DFT results

Within HSE06, Y4Co2Pd [C2/m, No. 12] is found to have a DOS within ~0.4 eV of EF of 0.431 states/eV per atom.
Within HSE06, a Re dopant on a Ga site in delafossite CuGaO2 (with 14.3% rhenium) is found to have a computed E_gap (HOMO-LUMO) of 0.603 eV and a maximum site-projected spin moment of 1.815 μB.
Within PET-OMAD-S (machine-learned potential), Cd substituting for Ga (next to 8 Ta) in Ta6Ga5 [P63/mmc] (1 in 20) is found to have a substitution energy of 1.56 eV.
An Y dopant on a Ti site in Cu3Au-type TiPt3 (1 in every 8 substituted) was studied in optB88-vdW (remark: doubtful: it includes the strain energy of another functional's geometry), where its substitution energy equals -0.89 eV.
The (001) facet of SrAg2GeS4 [I222, No. 23] (thickness t = 11.4 Å) was studied in HISS+SOC, where its computed lowest direct bandgap equals 2.562 eV.
Cd substituting for V in HfV2O7 [Pa-3] (1 in 8) was studied in HSE06+SOC (remark: doubtful), where its computed widest gap in the density of states around EF equals 2.776 eV.
Within r2SCAN+D4, a neutral In vacancy (site 2 of 3) in In3Al4P6As [Cm, No. 8] (42 atoms/cell) (remark: doubtful: the moment doesn't fit the electron count, so bands are partly filled on this k-mesh) is found to have a total spin magnetic moment of the cell of 2 μB and a maximum site-projected spin moment of 0.450 μB.
LaYAg2O2 [Imma, No. 74] was studied in PBEsol, where its E_f equals -2.05 eV per atom.
The (101) facet of ZrTiSn [P4/nmm, No. 129] (thickness t = 10.6 Å) was studied in HSE06 (remark: doubtful: it includes the strain energy of another functional's geometry), where its surface formation energy equals 2.13 J/m^2.
Within rMS-RPBEl, Ba4Ir2AlGa [Pm, No. 6] is found to have a DOS within ~0.4 eV of EF of 0.916 states/eV per atom.
The (010) facet of Al3As2Sb [Pmn21, No. 31] (thickness t = 12.4 Å) was studied in LDA, where its valence band maximum below the vacuum level equals 5.20 eV.
Within EAM (force field), Pt3Ag2 [I4/mmm, No. 139] is found to have an atomic volume of 15.6 Å3/atom.
Within MACE-MPA-0 (machine-learned potential), pyrite PdN2 is found to have an E_f of 0.46 eV per atom.
Within PBEsol, the (110) facet of LaCu2F6 [C2/m, No. 12] (thickness t = 11.1 Å) is found to have a surface formation energy of 0.30 J/m^2.
Within optB88-vdW, F substituting for O (site 1 of 3) in Li3MnO4 [Pmn21] (12.5% F) is found to have a total spin magnetic moment of the cell of 5 μB and a maximum site-projected spin moment of 2.532 μB.
A neutral In-on-P antisite (site 3 of 3) in In5AlN3P3 [P3m1, No. 156] (36 atoms/cell) was studied in SG4, where its DOS within ~0.4 eV of EF equals 0.159 states/eV per atom.